DFT results

When FeScGaAlN4 (#156) is calculated with DFT (r2SCAN), the crystallographic density Dx is 4.71 g/cm³, the decomposition energy ΔEd (compound minus competing phases) is 90 meV per atom, the cohesive energy Ec is 5.35 eV atom⁻¹ and the DOS(EF) is 0.20 per eV per atom.
When ScVN2 (#141) is calculated with DFT (r2SCAN), the maximum zone-center phonon frequency without the nonanalytic correction is 587 cm-1.
We ran DFT (r2SCAN) on Nb2Mn3Te (C2) and found that its highest magnetic moment on any atom is 3.14 Bohr magnetons, its saturation magnetic polarisation Js is 0.00 T, its absolute value of the spin polarization at EF is 0.00 % and its FM stabilisation energy against the most favourable competing order is -98 meV per magnetic atom.
When Na2GaBO4 (P-1) is calculated with DFT (r2SCAN), the calculated energy gap is 4.25 eV.